According to DFT (PBE), the (001) surface of RuPtGeSi (P21) (4.9 Å film) has a surface energy per unit area of 1.0 J/m^2.

At the DFT (PBE) level, the (10-10) surface of CdMnTe2 (P-3m1, #164) (7.3 Å film) (remark: not the ground state) shows a surface energy per unit area of 0.2 J/m^2.

At the PET-OMat-S (machine-learned potential) level, the (010) surface of HfZrN2 (C2/m) (7.9 Å film) shows a surface energy per unit area of 1.9 J/m^2.

According to DFT (PBEsol), the (10-11) surface of LaAu2 (P6/mmm, #191) (10.8 Å film) has a surface energy per unit area of 0.8 J/m^2.